Task: estimate the transition-state theory on HSE06-D3(BJ)//r2SCAN+rVV10 result for the reaction APTES → C9H22NO3Si* + H* (by N-H scission, opening one of the surface's Si-O bonds; APTES = (3-aminopropyl)triethoxysilane) on a-SiO2 (4.1 OH/nm²) (supercell area 1.45 nm², p_gas = 10 Pa) (remark: r2SCAN+rVV10 missed its lab check on sticking probabilities; a lower path may exist; one patch of a glass that a learned potential made; the slab has a lower form; with estimated vibrations).
Answer: log10 of the forward rate constant from the adsorbed state (s⁻¹) at 250 °C 1.2